First-principles data

Cu2MnGeS4 (space group Pmn21) by r2SCAN => formation energy per atom -0.6 eV per atom
CaPd4Zn2Al (space group R-3m) by r2SCAN => formation energy per atom -0.7 eV per atom
Y$_3$HfSb$_4$ (space group P2/c) by r2SCAN+rVV10 => formation energy per atom -1.2 eV per atom
MnNiP$_2$ (space group Pmn2$_1$) by r2SCAN => formation energy per atom -0.5 eV per atom
Sc$_2$MgAl (space group P4/mmm) by r2SCAN => formation energy per atom -0.3 eV per atom
NH$_4$(C$_2$HO$_4$)(C$_2$H$_2$O$_4$)·2H$_2$O (space group P$\bar{1}$) by r2SCAN+rVV10 => formation energy per atom -1.0 eV per atom
SrCuCmS$_3$ (space group Cmcm) by r2SCAN => formation energy per atom -1.9 eV per atom
Na$_3$AcNp$_2$Te$_6$ (space group C2/m) by r2SCAN+rVV10 => formation energy per atom -1.4 eV per atom
NaPbBiBr$_6$ (space group P$\bar{3}$1c) by r2SCAN+rVV10 => formation energy per atom -1.1 eV per atom
TiTa2Si2 (space group P4/mbm) by r2SCAN => formation energy per atom -0.7 eV per atom
Cr$_4$O$_3$F$_9$ (space group P1) by r2SCAN+U => formation energy per atom -2.6 eV per atom
Rb$_2$NpO$_5$ (space group P4/mmm) by r2SCAN => formation energy per atom -2.2 eV per atom
Sr2ScSnO6 (space group Fm-3m) by r2SCAN => formation energy per atom -2.8 eV per atom
Na$_2$Li$_2$RhO$_4$ (space group C2/m) by r2SCAN => formation energy per atom -1.6 eV per atom
RbKHgF$_6$ (space group P3m1) by r2SCAN => formation energy per atom -2.0 eV per atom
Cs$_2$KMg$_2$I$_7$ (space group I4/mmm) by r2SCAN+rVV10 => formation energy per atom -1.5 eV per atom